* famatinite-type Cu3AsSe4, substitutional vanadium impurity at the Cu site (site 2 of 2), 16.7% V doping: HSE06 average DOS within approximately ±0.4 eV of the Fermi level 0.093 states/eV per atom
* AgSbSe3 (space group C2/m): PET-OMat-S (machine-learned potential) bulk modulus 30 GPa
* YAgAl (space group P-6m2), (11-20)-oriented surface, thickness t = 9.1 Å: HSE06 (remark: doubtful: the cells may differ in a second way, such as a distortion that only some of them made, so their differences needn't come from the stated change) work function 3.8 eV
* TaRuCo2 (space group I4/mmm), neutral Ru vacancy, 32 atoms per supercell, pure elements as reference: vdW-DF-cx (remark: doubtful: it includes the strain energy of another functional's geometry) defect formation energy 2.3 eV
* K3ZnF6 (space group P-1), O substituting for F (site 1 of 3), 1 in 18: r2SCAN energy of substitution 2.2 eV
* Sc3As2S (space group Immm), (010)-oriented surface, thickness t = 10.7 Å: HSE06 work function 3.3 eV
* FeRu3Co2Ni2 (space group Fmm2): PBEsol average volume per atom 12 Å3/atom
* Mg4FeCu15In4 (space group R3m): N12 average DOS within approximately ±0.4 eV of the Fermi level 0.468 states/eV per atom, spin polarization near EF -13.44 %, largest single-site spin moment (m_max) 2.291 μB
* AgZnIn (space group P3m1), substitutional Mg impurity at the In site, substitution level 1/9: HISS (remark: doubtful) average DOS within approximately ±0.4 eV of the Fermi level 0.249 states/eV per atom
* LiSrBi (space group P4/nmm), (100)-oriented surface, thickness t = 12.0 Å: PBEsol+D3(BJ) electron affinity χ 3.2 eV
* Ti3Mo2Rh (space group P4/mmm): r2SCAN unit-cell parameter a 3.122 Å, c 9.470 Å, D_calc 7.887 g/cm3, mean distance to the closest neighbouring atom 2.712 Å, average distance from Mo to its 8 nearest neighbors 2.715 Å
* HgB4O7 (mercury tetraborate) (space group Pmn2_1), neutral B vacancy (site 2 of 2), 48 atoms per supercell: MS0 calculated highest occupied to lowest unoccupied eigenvalue gap 0.440 eV
* Ta2WO6 (space group P4_2/mnm): r2SCAN average volume per atom 12 Å3/atom
* VRuNiGa (space group I-4m2): PBEsol formation energy per atom -0.4 eV per atom
* RuIn2 (space group P4/mmm), neutral Ru vacancy, In-rich limit, 24-atom supercell: HSE06 (remark: doubtful: it includes the strain energy of another functional's geometry) defect formation energy 0.0 eV
* ScInO3 (space group R3): r2SCAN unit-cell parameter a 5.452 Å, c 15.03 Å
* MgLa4Co (space group F-43m): r2SCAN average DOS within approximately ±0.4 eV of the Fermi level 1.045 states/eV per atom
* Hf6MoAl (space group I4/mmm), (100)-oriented surface, thickness t = 11.3 Å: N12 average DOS within approximately ±0.2 eV of the Fermi level 0.966 states/eV per atom
* ErMn2Ge2 (space group I4/mmm), (100)-oriented surface, thickness t = 5.8 Å: PBEsol average DOS within approximately ±0.2 eV of the Fermi level 2.005 states/eV per atom, spin polarization near EF -75.26 %, largest single-site spin moment (m_max) 2.645 μB
* Sr2Zn3Ga4Ge (space group P-4m2), neutral Sr-on-Zn antisite defect (4-fold site), 30 atoms per supercell: r2SCAN average nearest-neighbor outward relaxation at the defect site 0.324 Å, max. displacement of host atoms 0.355 Å
* Mo7Ag (space group P4/mmm), neutral C interstitial, 32-atom cell, Mo-rich: HSE06 (remark: doubtful: it includes the strain energy of another functional's geometry) defect formation energy 0.7 eV
* Mg4TeSeS10 (space group P-1): revTPSS (remark: doubtful: it includes the strain energy of another functional's geometry) formation energy per atom -0.6 eV per atom
* Pt3Ni (space group Pmmm), (110) surface, 4.4 Å film: HSE12 total magnetic moment per atom 0.7 μ_B/atom
* MgSc2Au4In (space group R-3m), neutral In-on-Au antisite (next to 6 Au, 1 In, 3 Mg and 4 Sc), 32-atom cell: r2SCAN average nearest-neighbor outward relaxation at the defect site 0.017 Å, max. displacement of host atoms 0.100 Å